Simulation summary

With r2SCAN+rVV10, we obtain for the ligand transfer F* + SiH4 → H* + SiH3F, which hands H to a top Li atom (originally bonded to 5 F) on (100) LiF surface (1.18 nm² surface cell) a zero-point correction to the adsorption energy before reaction of 0.05 eV.
Calculations on an In atom (bonded to 5 O; 3.00 Å from the defect) at an O vacancy holding one H (charge -1; as H on metal; the missing O was bonded to 3 In; nearest metals In at 1.8 Å, In at 2.2 Å, In at 2.2 Å, In at 2.9 Å and In at 3.6 Å) in a-In–Ga–Zn–O with cation ratio In:Ga:Zn = 10:1:1 with LAK on r2SCAN geometries (remark: such values missed their lab check, which had only other elements; a learned potential made the glass; it may ionize in a larger cell; metals trap two of the electrons, and in HSE06 such forms are almost never as stable as charge +1) yield a quadrupole coupling C_Q of ¹¹⁵In of -94 MHz.
With rev-vdW-DF2, we obtain for an ordered monolayer of the thiol C6H5F9S (R-SH → RS* + ½ H2, R = 1H,1H,2H,2H-perfluorohexyl) on clean NiAl(110) surface (Γ = 2.47 molecules nm⁻², 2/cell) (remark: this kind of calculation missed its lab check) a monolayer thickness (from the uncoated surface's top atom to the molecules', not counting H) of 7.2 Å.
With transition-state theory on r2SCAN+rVV10, we obtain for a single adsorbed nickel atom on (111)-oriented iridium strained 1.5% in biaxial tension (remark: not checked against measurements; functionals disagree on its spin) a rate per path of hopping in the easiest direction (25 °C) of 3.1e+07 s⁻¹, a rate per path of hopping in the easiest direction (100 °C) of 3.2e+08 s⁻¹, a rate per path of hopping in the easiest direction (250 °C) of 4.5e+09 s⁻¹ and a rate per path of hopping in the easiest direction (400 °C) of 1.9e+10 s⁻¹.
Calculations on an unsupported 5-cation-layer slab model of the (111) surface of cubic fluorite CeO2 (Fm-3m) (HCl coverage of 3 per 51 Å² on each side) with PBEsol on r2SCAN+rVV10 geometries (remark: not checked against measurements) yield a surface energy (mean of both faces, relative to the crystal and free HCl at 0 K) of -0.13 J/m2, an energy relative to the bulk cubic (fluorite, Fm-3m) phase and free HCl at 0 K of -42.1 meV per cation and an energy change from the bare film (per HCl taken up, negative if favorable) of -1.018 eV.
Calculations on TiI4 adsorbed on Si-terminated C54-TiSi2(111) precovered with 3.7 N(CH3)2 per nm² (1.36 nm² cell) with rev-vdW-DF2 yield a longest Ti-I bond length within the adsorbate of 2.60 Å.
With r2SCAN ΔSCF on r2SCAN+rVV10 geometries, we obtain for a surface Pt atom (bonded to 9 Pt, and to Zn of the adsorbate; level with the adsorbate-free surface's top heavy atom; one of 3 alike) beside the adsorbed product of the step ZnEt* → Zn* + Et* (earlier: ZnEt2 dissociates at its bond to Et) on pristine Pt(111) (0.94 nm⁻² coverage) (remark: its lab check passed, but had no case like this; the program warned about the relaxation's electronic state; the product may have lower forms) a core-level Pt 4f7/2 binding energy (from the Fermi level, calibrated to one measured line) of 70.95 eV, a core-level Pt 4f7/2 binding-energy shift (relative to the substrate's own line) of -0.11 eV, an initial-state part of the Pt 4f7/2 shift (relative to the substrate's own line) of -0.36 eV and a final-state (screening) part of the Pt 4f7/2 shift (relative to the substrate's own line) of 0.25 eV.
Calculations on a surface O atom (bonded to Zn, and to C of the adsorbate; accepting an H bond from O; 0.6 Å above the adsorbate-free surface's top heavy atom) beside intact adsorbed CO on (0001)-oriented wurtzite-phase ZnO, surface-hydroxylated to 5.6 bridging OH groups/nm² (0.92 nm⁻² coverage) with HSE06 ΔSCF on r2SCAN+rVV10 geometries (remark: the slab has an unscreened polarization field; the slab's own field lowers the top's lines by roughly 0.2 eV against the substrate's; a bond of the surface opens) yield a core-level O 1s binding energy (from the vacuum level of the adsorbate-free surface, calibrated to one measured line) of 534.27 eV and a core-level O 1s binding-energy shift (relative to the substrate's own line) of 1.16 eV.
Calculations on a W–Sc defect pair (W(Hf)–Sc(Hf)) in monoclinic hafnia in P2_1/c (most stable geometry for each charge state) with r2SCAN (remark: the supercell may bias an open shell's anisotropy; not checked against measurements) yield a lowest principal value of the elastic dipole (positive if it expands the crystal) (charge 0) of -7.8 eV, a middle principal value of the elastic dipole (positive if it expands the crystal) (charge 0) of -5.5 eV and a highest principal value of the elastic dipole (positive if it expands the crystal) (charge 0) of -4.0 eV.
Calculations on an O-vacancy defect close to the Al2O3-on-GaAs(001) interface (GaAs termination: As) (d = 5.9 Å from interface 1 (upper As-terminated GaAs(001)/a-Al2O3 interface) into amorphous Al2O3, coordinated by 3 Al) with HSE06 (remark: one site in one model; shallow levels aren't counted) yield a stable charge across the gap of GaAs of 0.00 e.
Calculations on an N atom (bonded to 2 H and C, and to Al of the surface; donating 2 H bonds to O) of intact adsorbed aniline on hydroxyl-terminated alpha-Al2O3(1-102) with 4.1 terminal and 4.1 bridging OH groups per square nanometer (0.82 nm⁻² coverage) with r2SCAN on r2SCAN+rVV10 geometries yield a Bader charge of N (ground state) of -1.48 e, a Bader charge of N (with the core hole, counting its charge) of -1.39 e and an adsorbate's gain of Bader electrons with the core hole (which overstates the charge transfer) of 0.17.
Calculations on the transition state of the gas-phase ligand exchange MoBr4 + SiH2Cl2 → MoHBr3 + SiHBrCl2 (triplet path) with ωB97X-D3(BJ) yield a magnitude of the imaginary frequency of 90 cm-1, a Mo-Si distance (additional bond between the two reactants) of 3.07 Å, a Mo-Si Mayer bond order (additional bond between the two reactants) of 0.19, a total Hirshfeld charge on the first reactant's atoms of 0.10 e and a net spin population on the first reactant's atoms of 1.97.
Calculations on hafnium (Hf) in P6_3/mmc with PBEsol yield a lattice constant c of 4.995 Å.
With PBEsol ΔSCF on r2SCAN geometries, we obtain for an Y–W defect pair (Y(Hf)–W(Hf)) in HZO (HfZrO4) in Pc (polar orthorhombic phase, Hf and Zr in alternate (001) planes, charge +1, atom: Y with 7 O at 2.15 to 2.40 Å, part of the defect) (remark: such values missed their lab check, which had only other elements) a core-level Y 3d binding-energy shift (relative to Y on Hf's site at charge -1) of 0.41 eV.
Calculations on an O atom (in a molecule with no bond to the surface; bonded to C; one of 2 alike) of intact adsorbed CoCp(CO)2 on amorphous InGaZnO4 surface at a coverage of 6.9 OH per nm² (0.86 nm⁻² coverage) with r2SCAN ΔSCF on r2SCAN+rVV10 geometries (remark: not checked against measurements; one small patch, and a learned potential made the glass; the surface is metastable, as it has a lower form) yield a core-level O 1s binding-energy shift (relative to O bonded to C in gaseous CoCp(CO)2) of -0.38 eV, an initial-state part of the O 1s shift (relative to O bonded to C in gaseous CoCp(CO)2) of 0.61 eV and a final-state (screening) part of the O 1s shift (relative to O bonded to C in gaseous CoCp(CO)2) of -0.99 eV.
With r2SCAN+rVV10//rev-vdW-DF2, we obtain for SiH3Cl* scission to SiH3* + Cl* on Si-terminated IrSi (011) (axis convention b < a < c) precovered by 7.6 Si nm⁻² (surface cell area 1.57 nm²) (remark: the same calculation in rev-vdW-DF2 missed its lab check on clean surfaces' barriers) an activation barrier from the adsorbed reactant of 0.57 eV and an energy of the transition state relative to the gas-phase reactant of 0.15 eV.
With ωB97M-V without VV10//ωB97X-D3(BJ), we obtain for gaseous BMe2(OPh) (name: dimethyl(phenoxy)borane) (remark: not checked against measurements) a mean static electronic polarizability of 16.6 Å³.
With r2SCAN+rVV10, we obtain for the removal of one surface atom as ZrBr4(g) on hydroxylated m-ZrO2(001) [7.5 bridging OH nm⁻², 7.5 OH nm⁻² → Br] (1.07 nm² surface cell) (remark: not checked against measurements; an upper bound) a removal energy (at the easiest site found, with any ligands taken from the surface) of 4.49 eV.
With r2SCAN, we obtain for interstitial H in amorphous In-Sn oxide (In:Sn = 1:1) (charge -1, with H bonded to Sn at 1.85 Å, Sn at 2.11 Å, In at 2.26 Å, and 2.27 Å from the nearest O) (remark: a learned potential made the glass; this method's wavenumbers just missed their lab check) a highest harmonic wavenumber of H of 1546 cm-1 and a Bader charge of H of -0.47 e.
Calculations on an O vacancy near the SiO2/4H-SiC(11-20) interface (1.2 Å into the amorphous SiO2 from interface 1, total charge 0, reaction: Si-Si + H2 → Si-H + H-Si) with r2SCAN (remark: one path at one site in one model; only H's modes are counted; not checked against measurements) yield a zero-point correction to the forward barrier (with hydrogen) of 0.036 eV, a zero-point correction to the forward barrier (with deuterium) of 0.026 eV, a zero-point correction to the reverse barrier (with hydrogen) of -0.115 eV, a zero-point correction to the reverse barrier (with deuterium) of -0.081 eV, a zero-point correction to the reaction energy (with hydrogen) of 0.151 eV and a zero-point correction to the reaction energy (with deuterium) of 0.107 eV.
With DD-PBE0 on HSE06 geometries, we obtain for a S–Ga defect pair (S(O)–Ga(Si)) in alpha-quartz silica in P3_221 (charge +2, spin 1/2, about C1 symmetry, nucleus: Si with 3 O at 1.58 to 1.60 Å and 1 S at 2.35 Å, 2.35 Å from the atom with the most spin) (remark: the isotropic part lacks core polarization) an isotropic ²⁹Si hyperfine coupling a of 21.2 MHz and an axial ²⁹Si hyperfine coupling b (A∥ = a + 2b) of 0.92 MHz.
Calculations on one impact of a neutral 25 eV Ar atom on β-Si3N4 (0001) with 6.0 NH2 and 6.0 NH per square nanometre, in which 4.0 NH2 per square nanometre have been exchanged for Cl (normal-incidence trajectory, lateral offset 1.45 Å from Cl (0.3 Å above top) and 1.65 Å from H (0.8 Å below top), T = 0 K) with r2SCAN molecular dynamics (remark: one trajectory, not a mean) yield a kinetic energy of the atoms that stay (at the run's end, after 495 fs) of 3.26 eV, a gain in potential energy (at the run's end, after 495 fs) of 3.67 eV and an energy carried off by the damping that stands for the surrounding solid (at the run's end, after 495 fs) of 15.97 eV.
With G0W0@ωB97X-D3(BJ)//ωB97X-D3(BJ), we obtain for gaseous Ir(CO)(NO) (name: carbonyl(nitrosyl)iridium) (remark: not checked against measurements) a binding energy of occupied level 1 (counted from the highest, with levels of like energy grouped) of 8.7 eV, a binding energy of occupied level 2 (counted from the highest, with levels of like energy grouped) of 9.3 eV, a binding energy of occupied level 3 (counted from the highest, with levels of like energy grouped) of 10.1 eV, a binding energy of occupied level 4 (counted from the highest, with levels of like energy grouped) of 10.3 eV, a binding energy of occupied level 5 (counted from the highest, with levels of like energy grouped) of 15.7 eV and a binding energy of occupied level 6 (counted from the highest, with levels of like energy grouped) of 16.2 eV.
With r2SCAN, we obtain for Mg on the Si site (Mg(Si)) in zircon-type hafnium silicate (remark: this charge state isn't settled) a distance from the Mg atom to its nearest neighbour, O (charge +3) of 1.90 Å, a displacement of the Mg atom from the lattice site (charge +3) of 1.80 Å, a distance from the Mg atom to its nearest neighbour, O (charge +2) of 1.86 Å, a displacement of the Mg atom from the lattice site (charge +2) of 1.68 Å, a distance from the Mg atom to its nearest neighbour, O (charge +1) of 1.83 Å and a displacement of the Mg atom from the lattice site (charge +1) of 1.55 Å.
Calculations on the oxidation of the Si-H bond of SiF3-H by H2O2 in aqueous NH3 (1 mol dm⁻³ preassociated etchant, 3 further water molecules treated explicitly, oxidation in more than one elementary step) with ωB97M-V/SMD//B3LYP-D4 (remark: this method missed its lab check; probably too high, as this functional overestimates saddles with a long O-O bond) yield an electronic energy of the third transition state relative to the separated reactants (H-O forms, Si-H breaks, O-O breaks and H transfer) of -10.4 kJ/mol.
Calculations on an O atom (bonded to 2 Ga and 1 Zn; 2.73 Å from the defect) at an O vacancy with one H 2.5 Å away (charge -1; as H on metal; the missing O was bonded to 2 In, 1 Ga and 1 Zn; the metals nearest to the vacant site are In at 1.8 Å, In at 1.9 Å, Ga at 2.3 Å, Zn at 2.5 Å and Zn at 3.7 Å) in a-In–Ga–Zn–O with cation ratio In:Ga:Zn = 1:3:2 with r2SCAN (remark: not checked against measurements; a learned potential made the glass; metals trap two of the electrons, and in HSE06 such forms are almost never as stable as charge +1; without the cell's charged background, about 0.2 eV higher per unit of positive charge; with the core hole its sign may differ) yield an initial-state O 1s binding-energy shift (relative to its element's mean in the defect-free film) of -0.09 eV and an initial-state O 1s binding-energy shift (relative to the same atom without the defect) of 0.23 eV.
Calculations on Al(C2H5)3* → Al(C2H5)2* + C2H5* on the Al/Rh-terminated RhAl(110) surface with 15.8 preadsorbed Al atoms/nm² (surface cell area 1.01 nm²) with harmonic transition-state theory on RPBE//rev-vdW-DF2 (remark: the surface itself rearranges; may be too fast, as any rise to the separated fragments isn't counted) yield a log10 of the forward rate constant in s⁻¹ (200 °C) of 13.0, a log10 of the forward rate constant in s⁻¹ (300 °C) of 13.0, a log10 of the forward rate constant in s⁻¹ (400 °C) of 13.0 and a log10 of the reaction probability per collision from the gas (300 °C) of -4.7.
Calculations on Sn in place of one Ti atom 5.1 Å below the Si/Ti-terminated Ti5Si3(0001) surface with rev-vdW-DF2 (remark: this method missed its lab check on pure metals) yield a substitution energy (Sn taken from solid α-Sn, Ti returned to solid Ti) of 2.03 eV.
Calculations on the surface reaction CH3CH2I* → CH3CHI* + H* over Ru(0001) at a Me-amd coverage of 3.1 per nm² (1.59 nm² cell, Me-amd: N,N'-dimethylacetamidinate) with harmonic transition-state theory on RPBE//rev-vdW-DF2 (remark: the barrier may be too high, as the path starts above the reactants' lowest state; further bonds break past the saddle; the reactant is unbound in this method, so this means little) yield a log10 of the forward rate constant in s⁻¹ (200 °C) of -9.1, a log10 of the forward rate constant in s⁻¹ (300 °C) of -5.4 and a log10 of the forward rate constant in s⁻¹ (400 °C) of -2.7.
Calculations on the etch step (*Ge)GeF3 + HF(g) + NH3(g) → *GeH + GeF4(g) + NH3(g) (HF breaking the last Ge-Ge back bond, with NH3 as the proton's relay; once the site has reacted with 2 HF) on Ge(111), with one H on each top Ge atom (1.25 nm² cell) with RPBE//r2SCAN+rVV10 (remark: not checked against measurements) yield a co-adsorption energy of both molecules before reaction (negative if bound) of -0.56 eV.
With HSE06 on r2SCAN geometries, we obtain for an O atom (bonded to 1 In and 3 Zn; 3.87 Å from the defect) at interstitial H (charge -1; as a hydroxyl; nearest metals Zn at 2.4 Å, Zn at 2.4 Å, In at 2.6 Å, In at 2.7 Å and Zn at 2.7 Å) in amorphous In-Zn oxide (In:Zn = 1:2) (remark: such values missed their lab check; a learned potential made the glass; it may ionize in a larger cell; metals trap two of the electrons, and in HSE06 such forms are almost never as stable as charge +1; includes a lasting rearrangement of the glass) a quadrupole coupling C_Q of ¹⁷O of -4.15 MHz.
With r2SCAN-D4//ωB97X-D3(BJ), we obtain for the product adduct in the gas-phase ligand-exchange reaction of RuF5 with SiH(CH3)3 to give RuHF4 and SiF(CH3)3 (spin-3/2 state) (remark: not checked against measurements) an enthalpy at 298 K relative to the separated reactants of -244.7 kJ/mol.